CsRbPd₂Te₄ (P2/c) by Boltzmann equation in r2SCAN+rVV10 -> mean κ_lat at room temperature obtained by solving the phonon Boltzmann equation with r2SCAN force constants 0.32 W m⁻¹ K⁻¹, 300 K lattice thermal conductivity (LTC) in the lowest-κ direction from r2SCAN Boltzmann transport calculations 0.21 W m⁻¹ K⁻¹, coherence fraction κC/(κP + κC) at room temperature in vdW-corrected r2SCAN 32 %, average frequency-normalised phonon broadening at room temperature from r2SCAN including dispersion interactions 4.7 %, max/min LTC anisotropy at room temperature (DFT-r2SCAN + BTE) 2.02
K2SnAs2 (Ibam), temperature: 300 by Boltzmann equation in r2SCAN+rVV10 -> mean κ_lat at room temperature obtained by solving the phonon Boltzmann equation with r2SCAN force constants 0.84 W m⁻¹ K⁻¹, 300 K lattice thermal conductivity (LTC) in the lowest-κ direction from r2SCAN Boltzmann transport calculations 0.58 W m⁻¹ K⁻¹, max/min LTC anisotropy at room temperature (DFT-r2SCAN + BTE) 2.02, average frequency-normalised phonon broadening at room temperature from r2SCAN including dispersion interactions 5.4 %, coherence fraction κC/(κP + κC) at room temperature in vdW-corrected r2SCAN 14 %
alpha-lanthanum sulfide by Boltzmann equation in r2SCAN+rVV10 -> mean κ_lat at room temperature obtained by solving the phonon Boltzmann equation with r2SCAN force constants 2.81 W m⁻¹ K⁻¹; vs observed: La2S3 (γ, Th3P4-defect structure, I-43d): thermal conductivity = 2.3 W/(m K)
CsAgCdTe2 (P21/c), temperature: 300 by Boltzmann equation in r2SCAN+rVV10 -> mean κ_lat at room temperature obtained by solving the phonon Boltzmann equation with r2SCAN force constants 0.37 W m⁻¹ K⁻¹, 300 K lattice thermal conductivity (LTC) in the lowest-κ direction from r2SCAN Boltzmann transport calculations 0.31 W m⁻¹ K⁻¹, max/min LTC anisotropy at room temperature (DFT-r2SCAN + BTE) 1.29, average frequency-normalised phonon broadening at room temperature from r2SCAN including dispersion interactions 6.5 %, coherence fraction κC/(κP + κC) at room temperature in vdW-corrected r2SCAN 38 %